DFT results

crystal & symmetry & case & functional & remark & result \\
\hline
Re & P63/mmc & free-standing 1.91 nm thick (10-10) film, 16 atomic layers, both faces Re-terminated and cut 0.80 Å above the next layer, 300 K, current along [0001] & DFT (r2SCAN) & not checked against measurements & ballistic conductance divided by width (G_b/W) 25.8 G₀/nm; ballistic conductance per unit cross-sectional area 1.04 ×10¹⁵ S/m²; per-area ballistic conductance ratio (G/A)/(G/A)_bulk 0.691; fraction of bulk conductivity at the same constant scattering time 0.480 \\
Al3Hf intermetallic & I4/mmm & freestanding 3.05-nm-thick (112)-oriented thin film, TiAl3-type structure, 13 atomic layers, 300 K, conduction along [11-1] & RPBE on rescaled r2SCAN geometries & not checked against measurements & ballistic conductance divided by width (G_b/W) 13.1 G₀/nm; ballistic conductance per unit cross-sectional area 0.327 ×10¹⁵ S/m²; per-area ballistic conductance ratio (G/A)/(G/A)_bulk 0.691; fraction of bulk conductivity at the same constant scattering time 0.472 \\
Au & Fm-3m & freestanding 0.71-nm-thick (111)-oriented thin film, 3 atomic layers thick, top surface covered by an ordered fluorine overlayer at 6.8 atoms nm⁻², T = 300 K, current ∥ [10-1] & PBEsol on rescaled r2SCAN geometries & not checked against measurements & ballistic conductance divided by width (G_b/W) 5.61 G₀/nm; ballistic conductance per unit cross-sectional area 0.615 ×10¹⁵ S/m²; per-area ballistic conductance ratio (G/A)/(G/A)_bulk 0.669; fraction of bulk conductivity at the same constant scattering time 0.471; ballistic conductance ratio G/G_clean (same crystallographic direction) 0.616 \\
Pt2Si (platinum silicide) & I4/mmm & freestanding 0.33-nm-thick (101)-oriented thin film, slab of 3 atomic planes cleaved to leave Pt 0.82 Å above the underlying Si plane on each face, conduction along [010] at 300 K & PBEsol + non-self-consistent spin-orbit coupling on rescaled r2SCAN geometries & not checked against measurements & conductance per unit width in the ballistic limit (Fermi energy shifted by -0.2 eV) 4.41 G₀/nm; conductance per unit width in the ballistic limit (Fermi energy shifted by -0.1 eV) 4.47 G₀/nm; conductance per unit width in the ballistic limit (Fermi energy shifted by +0.1 eV) 2.71 G₀/nm; conductance per unit width in the ballistic limit (Fermi energy shifted by +0.2 eV) 1.81 G₀/nm \\